compound  symmetry  method  remark  ΔEf [eV atom⁻¹]
Li₅AsO₅  C2/m  GGA-PBEsol  -  -1.90
SrAuAg  C2/m  OFR2  doubtful: it includes the strain energy of another functional's geometry  -0.53
KInO₂  R-3m  RPA@r²SCAN  doubtful: it includes the strain energy of another functional's geometry  -1.52
Pt3PdSe8  R-3m  rev-vdW-DF2  -  -0.32
Hf2TaGe6  C222  AM05  doubtful: it includes the strain energy of another functional's geometry  -0.49
W4IrRhAl6  P-3m1  r²SCAN  -  -0.38
Na₂SrSnSe₄  I-42m  PET-MAD-S 1.6 (machine-learned potential)  -  -1.27
CoPtZrSi₂  F222  OFR2  doubtful: it includes the strain energy of another functional's geometry  -0.83
Zn₆NAsBi₂  Fm-3m  HSE  doubtful: it includes the strain energy of another functional's geometry  0.24
SrCaPd2Sn4Si2  C2  HSE  -  -0.38
TlPtF3  Pm-3m  TM  -  -1.21
Hf₂WRu₃Si₃  Amm2  OFR2  doubtful: it includes the strain energy of another functional's geometry  -0.69